We ran ωB97M-V//r²SCAN+rVV10 on the reaction O-Mg(C5H5)* + H2O → O-Mg(OH)* + CpH (co-reactant's ligand exchange; following O-H* + MgCp2 → O-Mg(C5H5)* + CpH; the grafted Mg is bonded to one O and one OH of the surface) on OH-terminated α-cristobalite SiO2(101), 4.9 single SiOH/nm² (lateral cell area of 1.63 nm²) (remark: r2SCAN+rVV10 missed its lab check on barriers) and found that its energy barrier measured from the adsorbed state is 0.87 eV, its relative energy of the transition state (zero = separated reactants) is -0.12 eV, its ΔE‡_rev (adsorbed products) is 0.64 eV and its overall reaction barrier, maximum energy rise from any state to a subsequent state, including product desorption is 0.92 eV.
We ran ωB97M-V//r²SCAN+rVV10 on the reaction In(CH3)3(g) + H* → In(CH3)2* + CH4(g) (exchange with a surface group; the molecule's C atom bonds to the surface group's H atom, and the rest of the molecule stays on the surface) at a surface P atom on H-covered GaP(001)-2×2 (one H on each dimer, 1.18 nm² cell) (remark: not checked against measurements) and found that its energy barrier measured from the adsorbed state is 1.13 eV, its relative energy of the transition state (zero = separated reactants) is 0.14 eV, its ΔE‡_rev (adsorbed products) is 1.91 eV and its overall reaction barrier, maximum energy rise from any state to a subsequent state, including product desorption is 1.13 eV.
When the etch step NF3(g) → F (on 1 Ge) + NF2 (on 1 Ge) (NF3 breaking its N-F bond) on clean Ge(100) p(2×2) with asymmetric dimers (A = 1.28 nm² per surface cell) is calculated with rev-vdW-DF2//r²SCAN+rVV10 (remark: not checked against measurements), the energy barrier from the adsorbed state is 0.10 eV, the apparent activation barrier relative to the separated reactants is -0.08 eV, the energy barrier for the back reaction is 2.85 eV and the overall barrier height, max(Ej − Ei) for state j after state i is 0.10 eV.
When the ligand transfer F* + BCl3 → Cl* + BFCl2, which hands Cl to a top In atom (originally bonded to 3 O and 3 F) on fluorinated bixbyite In2O3(111) with 3.4 F/nm² (A = 1.78 nm² per surface cell) is calculated with ωB97M-V//r²SCAN+rVV10 (remark: r2SCAN+rVV10 missed its lab check on barriers; a higher saddle may lie on the way; a lower path may exist; the barrier may be largely the molecule's release from another site), the energy barrier from the adsorbed state is 1.44 eV, the apparent activation barrier relative to the separated reactants is -0.41 eV, the barrier for the reverse step, starting from the adsorbed products is 0.86 eV and the overall activation energy with desorption included, taken as the largest climb from any state to a later one is 1.44 eV.